Simulation summary

| crystal | case | method | remark | ETS(covered) − ETS(clean), both relative to the gas phase [eV] |
|---|---|---|---|---|
| reaction Ir(C2H4)2(acac)* → Ir(CH3C(O)CC(CH3)O)(C2H4)2* + H* on Ir(211) precovered with 7.7 NH per nm² | 1.82 nm² cell, acac: acetylacetonate | r2SCAN+rVV10//rev-vdW-DF2 | the same calculation in rev-vdW-DF2 missed its lab check on clean surfaces' barriers; the barrier may be far too high, as the path may not begin at the reactant's lowest pose; it binds differently on the clean surface | 2.71 |
| CH3CH2OH* → CH3CHOH* + H* on Ru(0001) with 1.9 chd per nm² | 1.59 nm² cell, chd: 1,3-cyclohexadiene | rev-vdW-DF2 | this method missed its lab check on clean surfaces' barriers; the clean surface's cell may differ in width | 0.25 |
| elementary step CH3OH* ⟶ CH3O* + H* on a Rh(111) surface precovered with hexafluoroacetylacetonate at 1.3 nm⁻² | 1.57 nm² cell, hfac: hexafluoroacetylacetonate | r2SCAN+rVV10//rev-vdW-DF2 | the same calculation in rev-vdW-DF2 missed its lab check on clean surfaces' barriers; the barrier may be too high, as the path starts above the reactants' lowest state; the slab's lower magnetic state isn't used; the clean surface's cell may differ in width | -0.02 |
| the reaction HCOOH* → HCOO* + H* on Mo(321) precovered with 2.4 (Cp) per nm² | 1.67 nm² cell | RPBE//rev-vdW-DF2 | the layer has a lower arrangement that the search missed; the clean surface's cell may differ in width | -0.03 |